Simulation summary

Within optB88-vdW//rev-vdW-DF2, the 1:1 reaction of gaseous Ni(PF3)4 and Si2H6 yielding solid NiSi2 plus 4 PF3 and 3 H2 in the gas phase (remark: this method missed its lab check, putting depositions too far uphill) is found to have an electronic reaction energy ΔEr of 0.65 eV, a Gibbs reaction energy at 200 °C, all gases at 1 bar each of -2.86 eV, a Gibbs reaction energy at 300 °C, all gases at 1 bar each of -3.51 eV and a Gibbs reaction energy at 400 °C, all gases at 1 bar each of -4.15 eV.
Within LAK on r2SCAN geometries, an O atom (bonded to 2 Ga and 1 Zn; 3.74 Å from the defect) at interstitial H (charge +1; as a hydroxyl; nearest metals Ga at 2.3 Å, Ga at 2.4 Å, Zn at 2.4 Å, Ga at 2.7 Å and Ga at 2.8 Å) in amorphous Ga-Zn oxide (Ga:Zn = 5:1) (remark: such values missed their lab check; a learned potential made the glass) is found to have a ¹⁷O quadrupolar coupling constant C_Q of 4.83 MHz.
Within r2SCAN ΔSCF on r2SCAN+rVV10 geometries, a Hf atom (bonded to 4 Br, and to 2 O of the surface) of intact adsorbed HfBr4 on a-SiO2 with CH3 bonded to surface Si at 4.1 groups/nm² (adsorbed at an areal density of 0.69/nm²) (remark: not checked against measurements; one small patch, and a learned potential made the glass; less sure for a transition metal in a compound) is found to have a hafnium 4f7/2 core-electron binding energy shift (ΔCEBE) from Hf bonded to 4 Br in gaseous HfBr4 of -1.82 eV, a Hf 4f7/2 initial-state shift vs. Hf bound to 4 Br in HfBr4(g) of -1.11 eV and a core-hole screening part of the Hf 4f7/2 CLS relative to Hf coordinated to 4 Br in an isolated HfBr4 molecule of -0.71 eV.
F2 adsorbed on Si(100)-(2×1), with one H on each dimer atom (coverage 0.85 per nm², reacted: split into 2 × F (on Si), 1 F-F bond opened) was studied in ωB97M-V//r2SCAN+rVV10 (remark: not checked against measurements), where its reactive adsorption energy from the gas (negative if exothermic) equals -8.36 eV.